Relaxed structures from a DFT study of CoCp(CO)2 adsorbed on bare NiAl(110)

They can include metastable forms and reference structures, such as a clean host or a free molecule. Learned potentials proposed many of the starting structures, and made any amorphous part.

A slab (Al32C7CoH5Ni32O2), relaxed in r2SCAN+rVV10 with the first 32 atoms held:
79
Lattice="11.4299 0 0 -5.7149 8.0822 0 0 0 27" pbc="T T F"
Al 1.429 0 5
Al 4.286 0 5
Al 7.144 0 5
Al 10.001 0 5
Ni 0 2.021 5
Ni 2.857 2.021 5
Ni 5.715 2.021 5
Ni 8.572 2.021 5
Al -1.429 4.041 5
Al 1.429 4.041 5
Al 4.286 4.041 5
Al 7.144 4.041 5
Ni -2.857 6.062 5
Ni 0 6.062 5
Ni 2.857 6.062 5
Ni 5.715 6.062 5
Ni 0 0 7.021
Ni 2.857 0 7.021
Ni 5.715 0 7.021
Ni 8.572 0 7.021
Al -1.429 2.021 7.021
Al 1.429 2.021 7.021
Al 4.286 2.021 7.021
Al 7.144 2.021 7.021
Ni -2.857 4.041 7.021
Ni 0 4.041 7.021
Ni 2.857 4.041 7.021
Ni 5.715 4.041 7.021
Al -4.286 6.062 7.021
Al -1.429 6.062 7.021
Al 1.429 6.062 7.021
Al 4.286 6.062 7.021
Ni -0.004 2.01 9.008
Ni 2.838 2 8.99
Al 1.42 4.028 9.021
Ni -2.835 6.037 9.013
Ni 0.011 6.041 9.004
Ni 2.862 6.043 9.034
Al -4.293 8.067 9.01
Al -1.423 8.077 9.007
Al 1.434 8.07 9.031
Al 4.282 8.074 9.014
Ni 5.736 2.034 9.059
Ni 8.57 2.028 9.073
Al -1.443 4.023 9.088
Al 4.28 4.019 9.056
Al 7.162 4.034 9.059
Ni 5.668 6.024 9.075
Ni 2.808 4.011 10.924
Ni -0.014 8.044 10.917
Ni 2.879 8.048 10.93
Ni -2.841 8.062 10.91
Ni 5.701 8.063 10.905
Ni 0.041 4.015 10.953
Ni 5.691 3.982 11.043
Al -4.265 6.12 10.993
Al -1.389 1.975 11.127
Al 1.426 1.976 11.14
Al 4.24 1.972 11.068
Al -1.395 6.056 11.096
Al 7.146 1.934 11.162
Ni -2.838 4.028 11.222
Al 1.431 6.051 11.158
Al 4.252 6.074 11.316
C 5.669 4.709 12.724
C -2.953 4.618 12.973
Co 6.917 3.477 13.223
O 4.908 5.563 13.195
H 7.784 0.694 13.713
H 5.152 1.223 13.822
O -2.385 5.285 13.769
C 7.331 1.569 14.154
C 5.938 1.843 14.227
C 8.017 2.632 14.801
H 9.089 2.729 14.886
C 5.77 3.079 14.911
H 4.828 3.572 15.1
C 7.054 3.571 15.274
H 7.268 4.498 15.781
